Simulation summary

ordered PbS₀.₆₂₅Se₀.₃₇₅ in Pmm2, orthorhombic, point defect Seᵢ⁰, 32-atom host supercell, chemical potentials taken from the elemental phases by PET-OMat-S (machine-learned potential) -> formation enthalpy 1.40 eV
SnHfZn₄O₈ in P2/m, monoclinic, point defect N_{O} (next to 2 Sn and 2 Zn), 1 out of 16 by HSE06 (remark: doubtful) -> calculated largest gap near EF 2.058 eV
ZrCoSi3 in Cmmm, (100) surface, 3.8 Å film by PBEsol+SOC -> total magnetic moment per atom 0.16 μB per atom
Al₆Pt₉Pd in Cm, monoclinic, middle dopant pair by EAM (force field) -> pair interaction energy E_int (negative values indicate attraction) -0.035 eV
Sr₂SiO₄ in Fddd, orthorhombic by HISS -> calculated direct band gap 6.817 eV
Nb₂TaZr₃N₆ in P3m1, trigonal, point defect W_{Nb} (site 2 of 2), 1 out of 8 by r2SCAN -> DOS within ~0.4 eV of EF 0.313 states/eV per atom
GaBa in P6₃/mmc, hexagonal, (112̄0) facet, 8.4 Å thick by r2SCAN -> mean NN distance 2.976 Å, separation of the film's two opposite outermost atomic planes 5.651 Å, shortest nearest-neighbor distance 2.559 Å
Pt2PdNi6 in P42/mnm by r2SCAN -> DOS within ~0.4 eV of EF 1.043 states/eV per atom, spin polarization ratio near the Fermi energy -69.63 %, Hill shear modulus 86.49 GPa, aggregate Young's modulus Y (VRH) 228.0 GPa, elastic modulus C11 353.3 GPa, elastic modulus C12 108.7 GPa
RhCo₃Y₂B₄C₂ in C222, orthorhombic by SevenNet-0 (machine-learned potential) -> Hill shear modulus 52.41 GPa, aggregate Young's modulus Y (VRH) 144.5 GPa, Γ-point frequency of the computational cell's topmost phonon branch 1245 cm⁻¹, energy relative to the composition-weighted average of YRh₂B₂C and YCo₂B₂C in their I4/mmm forms 16.85 meV/atom, Hill-averaged Poisson ratio 0.378, aggregate compressional wave velocity VP 6.428 km s⁻¹
VAu in P4/nmm by MS-PBEl -> DOS within ~0.4 eV of EF 1.018 states/eV per atom
Sr2Ni3 in P-3m1, (11-20) surface, 8.1 Å film by AM05 -> DOS within ~0.2 eV of EF 1.142 states/eV per atom
ZnCu₂AgSc₄ in R3̄m, rhombohedral, point defect Zn_{Ag}⁰, 32-atom host supercell, chemical potentials taken from the elemental phases by PBEsol -> formation enthalpy -0.20 eV
La2NiGaSi2 in Imm2, (100) surface, 8.3 Å film by HSE06 -> DOS within ~0.2 eV of EF 0.408 states/eV per atom
Cu₆La₂Sr in P6/mmm, hexagonal, (101̄0) facet, 19.1 Å thick by r2SCAN+SOC -> DOS within ~0.2 eV of EF 0.690 states/eV per atom
TaSi₆C₇ in R3m, rhombohedral by mBEEF (remark: doubtful: the average over energy may be far from the value at the Fermi level itself, and can even change the other way) -> DOS within ~0.4 eV of EF 0.139 states/eV per atom
KCl₂ in C2/m, monoclinic, (010) facet, 4.3 Å thick by LDA -> calculated direct band gap 2.920 eV
Sn₂Al₃PtCa₃ in P6̄2m, hexagonal, (101̄0) facet, 6.3 Å thick by PBEsol (remark: doubtful) -> DOS within ~0.2 eV of EF 0.800 states/eV per atom
AlIn₂P₃ in Cmc2₁, orthorhombic, (110) facet, 11.9 Å thick by HSE06 -> E_vac − E_CBM 3.49 eV
L12 AgPt₃, point defect Au_{Pt}, 1 out of 24 by HSE06 -> substitution energy 0.23 eV
Nb2Te in C2/m, (110) surface, 10.2 Å film by HISS -> DOS within ~0.2 eV of EF 0.314 states/eV per atom
Y₆CaSe₈ in Fm3̄m, cubic by PET-MAD-S 1.6 (machine-learned potential) -> Hill shear modulus 38.10 GPa, aggregate Young's modulus Y (VRH) 95.27 GPa, elastic modulus C11 156.8 GPa, elastic modulus C12 16.94 GPa, elastic modulus C44 24.75 GPa, Hill-averaged Poisson ratio 0.250
W₂Ca₃N₆ in I4/mmm, tetragonal, (101) facet, 11.4 Å thick by HISS+SOC (remark: doubtful: this k-mesh is coarse for a metal) -> E_vac − E_CBM 3.14 eV
La5Ga4Al in P4/mmm, (110) surface, 10.5 Å film by HISS -> DOS within ~0.2 eV of EF 0.446 states/eV per atom
HfTiNbSn in P4mm, (110) surface, 7.4 Å film by r2SCAN+SOC -> DOS within ~0.2 eV of EF 0.901 states/eV per atom